DFT results

With RPBE//rev-vdW-DF2, we obtain for bond cleavage in adsorbed SiCl₂F yielding SiClF* + Cl* on the Mo/Si termination of tetragonal MoSi₂(110) (remark: the top lies below the separated reactants or products) an activation barrier from the adsorbed reactant of -0.13 eV.
With RPBE//rev-vdW-DF2, we obtain for the reaction Rh(EtCp)(cod)* → Rh(cyclo[CCH2CH2CHCHCH2CH2CH])(EtCp)* + H* on Rh(211) precovered with 7.9 NH per nm² (1.78 nm² cell, cod: 1,5-cyclooctadiene) (remark: the reactant is unbound in this method, so this means little) an activation barrier from the adsorbed reactant of 1.07 eV.
Calculations on the reaction HCHO* → CH2* + O* on Ru(0001) precovered with 1.9 chd per nm² (1.59 nm² cell, chd: 1,3-cyclohexadiene) with r2SCAN+rVV10//rev-vdW-DF2 (remark: the same calculation in rev-vdW-DF2 missed its lab check on clean surfaces' barriers) yield an activation barrier from the adsorbed reactant of 0.93 eV and a reverse activation barrier from the separately adsorbed products of 2.22 eV.
With rev-vdW-DF2, we obtain for Mo(CH₂CHCHCH₂)₃(ads) → Mo(CH₂CHCHCH₂)₂(CH₂CHCCH₂)(ads) + H(ads) on Mo(110) at a NH precoverage of 9.1 nm⁻² (1.75 nm² cell) (remark: this method missed its lab check on clean surfaces' barriers; an adsorbed state may be short-lived; the layer has a lower arrangement that the search missed) an activation barrier from the adsorbed reactant of 0.54 eV.
Calculations on N₂* → 2 N* on NH-precovered Ir(111) (7.8 NH/nm²) (1.03 nm² cell) with rev-vdW-DF2 (remark: this method missed its lab check on clean surfaces' barriers; the layer rearranges into a higher form than its reference, and a lower one may exist; the layer has a lower arrangement that the search missed) yield an activation barrier from the adsorbed reactant of 3.51 eV.
With optB88-vdW//rev-vdW-DF2, we obtain for the reaction HN(CH3)2* → N(CH3)2* + H* on Al-terminated NiAl(100) (remark: the same calculation in rev-vdW-DF2 missed its lab check) an activation barrier from the adsorbed reactant of 0.72 eV and an energy of the transition state relative to the gas-phase reactant of -0.73 eV.